At the r²SCAN+rVV10 level, BiScSnO5 [#15] shows a calculated density of 7.19 g/cm³, an energy above the lowest-energy combination of other phases of 92 meV per atom and an E_coh per atom of 5.37 eV atom⁻¹. At the r²SCAN+rVV10 level, ZrSn2Se6 [#166] shows a calculated density of 5.65 g/cm³, an energy above the lowest-energy combination of other phases of 2 meV per atom and an E_coh per atom of 4.05 eV atom⁻¹. According to r²SCAN+rVV10, Hg5ZnP2O [#24] (nonmagnetic calculation) has a calculated density of 8.24 g/cm³, an E_coh per atom of 1.74 eV atom⁻¹ and a density of states at the Fermi level of 0.037 per eV per atom. At the r²SCAN+rVV10 level, Ho2CrO2S4 [#14] shows a calculated density of 6.08 g/cm³, an energy above the lowest-energy combination of other phases of 140 meV per atom and a density of states at the Fermi level of 0.29 per eV per atom. At the revTPSS level, Mn3Be [Pm-3n] shows a calculated density of 7.47 g/cm³ and a density of states at the Fermi level of 0.76 per eV per atom. According to r²SCAN, Mn2AuAl [#216] has a calculated density of 9.09 g/cm³, an energy above the lowest-energy combination of other phases of 87 meV per atom, an E_coh per atom of 3.65 eV atom⁻¹ and a density of states at the Fermi level of 0.48 per eV per atom. According to r²SCAN, CuSiO3 [#51] has a calculated density of 3.98 g/cm³, an energy above the lowest-energy combination of other phases of 56 meV per atom and an E_coh per atom of 5.48 eV atom⁻¹. At the r²SCAN level, LaNdCo3 [#36] shows a calculated density of 7.76 g/cm³, an energy above the lowest-energy combination of other phases of 20 meV per atom and a density of states at the Fermi level of 0.65 per eV per atom. According to r²SCAN, MoGa2Si [#82] has a calculated density of 6.32 g/cm³, an energy above the lowest-energy combination of other phases of 126 meV per atom, an E_coh per atom of 4.15 eV atom⁻¹ and a density of states at the Fermi level of 0.30 per eV per atom. At the r²SCAN+rVV10 level, CdAt2 [#137] shows a calculated density of 6.77 g/cm³. According to r²SCAN, MgB12H9 [#12] has a calculated density of 1.34 g/cm³, an energy above the lowest-energy combination of other phases of -13 meV per atom and an E_coh per atom of 4.68 eV atom⁻¹. At the r²SCAN+U level, MgV4O10 [#2] shows a calculated density of 3.54 g/cm³ and an energy above the lowest-energy combination of other phases of 20 meV per atom. According to r²SCAN, Ru3B [#167] has a calculated density of 10.64 g/cm³, an E_coh per atom of 6.12 eV atom⁻¹ and a density of states at the Fermi level of 1.235 per eV per atom. According to r²SCAN, Ca2PdZrO6 [C2/m] has a calculated density of 5.20 g/cm³, an energy above the lowest-energy combination of other phases of 50 meV per atom and an E_coh per atom of 5.69 eV atom⁻¹. At the r²SCAN level, Ti6CuGa [#156] shows a calculated density of 5.41 g/cm³, an energy above the lowest-energy combination of other phases of 73 meV per atom, an E_coh per atom of 4.50 eV atom⁻¹ and a density of states at the Fermi level of 0.80 per eV per atom. According to r²SCAN+rVV10, Y3RuSb6 [#4] has a calculated density of 6.82 g/cm³, an energy above the lowest-energy combination of other phases of 93 meV per atom, an E_coh per atom of 4.49 eV atom⁻¹ and a density of states at the Fermi level of 0.25 per eV per atom. At the r²SCAN level, BaTiSnO5 [#160] (nonmagnetic calculation) shows a calculated density of 6.26 g/cm³ and an E_coh per atom of 5.78 eV atom⁻¹. According to r²SCAN, BaGe2NbN5 [P-62c] has a calculated density of 5.51 g/cm³, an energy above the lowest-energy combination of other phases of 282 meV per atom, an E_coh per atom of 4.89 eV atom⁻¹ and a density of states at the Fermi level of 0.30 per eV per atom. According to r²SCAN, Sc2TiSi [#57] has a calculated density of 3.44 g/cm³, an energy above the lowest-energy combination of other phases of 23 meV per atom, an E_coh per atom of 4.88 eV atom⁻¹ and a density of states at the Fermi level of 0.54 per eV per atom. According to r²SCAN, PtInSi2 [#11] has a calculated density of 8.02 g/cm³, an energy above the lowest-energy combination of other phases of 52 meV per atom, an E_coh per atom of 4.70 eV atom⁻¹ and a density of states at the Fermi level of 0.26 per eV per atom. According to r²SCAN, Zn2Be2Se3S [#5] has a calculated density of 4.57 g/cm³, an energy above the lowest-energy combination of other phases of 36 meV per atom and an E_coh per atom of 3.56 eV atom⁻¹. According to r²SCAN+U, TlFeO(CO3) [#13] has a calculated density of 5.84 g/cm³ and an energy above the lowest-energy combination of other phases of 83 meV per atom. At the r²SCAN+U level, Y3FeO6 [Cmc21] shows a calculated density of 5.22 g/cm³ and an energy above the lowest-energy combination of other phases of 16 meV per atom. At the r²SCAN+U level, LiNi2Ga3O7 [#12] shows a calculated density of 5.03 g/cm³, an energy above the lowest-energy combination of other phases of 636 meV per atom and a density of states at the Fermi level of 0.03 per eV per atom.